Computed values

crystal  symmetry  method  electrons per atom (filled shells, Ga 4s)  band centre from the valence band top (filled shells, Ga 4s) [eV]  electrons per atom (filled shells, Ga 4p)  electrons per atom (filled shells, Cl 3p)  band centre from the valence band top (filled shells, Cl 3p) [eV]
monoclinic Ga2CaCl8  C2/c  r²SCAN+rVV10  0.8  -7.63  1.5  5.5  -1.35